Crystal & Space group & Case & Method & Remark & Result & expt. \\
\hline
iron distannide & No. 70 & ferromagnetic (010) sheets with alternating magnetization & r2SCAN meta-GGA & - & density of states within about 0.4 eV of the Fermi level 0.585 states/eV per atom; largest spin moment on one atom 2.149 μB & FeSn2 (tetragonal, I4/mcm): ordered moment = 1.6 μB (for Fe, neutron diffraction) \\
NiZnO2 & No. 47 & - & r2SCAN meta-GGA & doubtful: it includes the strain energy of another functional's geometry & formation energy -1.37 eV per atom & - \\
C5H4N2O2 & No. 11 & at 2 GPa & rVV10 & without LO-TO splitting & highest zone-center phonon frequency 3215 cm⁻¹ & - \\
YGaN2 & P3m1 & at 3 GPa & HSE06 hybrid DFT & - & theoretical band gap 2.11 eV & - \\
Mn3Se4 & No. 227 & - & r2SCAN meta-GGA & not the ground state & largest spin moment on one atom 4.348 μB; Poisson's ratio (Hill average) 0.386; longitudinal speed of sound in a polycrystal 4.179 km/s; transverse speed of sound in a polycrystal 1.804 km/s; elastic Debye temperature 215.1 K & - \\
Sb2Se2Te & No. 166 & +2% [11-20] uniaxial strain & DFT-LDA & - & energy relative to the unstrained cell 1.962 meV/atom; uniaxial stress, positive in tension 1.171 GPa & - \\
SnSr6O8 & No. 225 & - & rigid-ion Morse (force field) & without LO-TO splitting & highest zone-center phonon frequency 614 cm⁻¹ & - \\
Lu2AlNbO7 & Cm & - & r2SCAN meta-GGA & - & lattice constant a 6.666 Å; lattice constant b 9.170 Å; lattice constant c 5.196 Å; density 6.193 g/cm³; mean distance to the nearest neighbour 1.878 Å; β of the conventional cell 100.8 ° & - \\
Ru2Ge & No. 194 & lattice parameters set to Co2Ge values & PBEsol+DMFT & - & largest lasting moment of a d shell in the paramagnet 0.231 μB; largest instantaneous moment of a d shell 1.494 μB; mass enhancement of the quasiparticles 1.227 & - \\
In3Co4Mg & No. 123 & - & MACE-MPA-0 (machine-learned potential) & - & formation energy 0.11 eV per atom & - \\
B4NAsSb2 & P3m1 & - & PET-OMat-S (machine-learned potential) & - & lowest optical phonon at the zone centre (negative if imaginary) -312.3 cm⁻¹ & - \\
Mg2Pb3S3Se2 & R-3m & - & PET-OMat-S (machine-learned potential) & - & formation energy -0.82 eV per atom & - \\